compound  symmetry  case  theory  remark  average electron effective mass [m_e]
In2SeS  P6_3mc  isolated sheet, 4-layer stack  r2SCAN+D3(BJ)  -  0.19
Sn2SSe3  Cm  -  HISS  doubtful  0.54
SrO3  Aea2  -  DFT-HSE06  -  1.05
InAlSe2  C2/c  -  r2SCAN+rVV10  -  0.23